First-principles data

r2SCAN meta-GGA run on CoNiSi4 (No. 166) finished: root-mean-square band velocity at E_F = 9.60 10⁵ m/s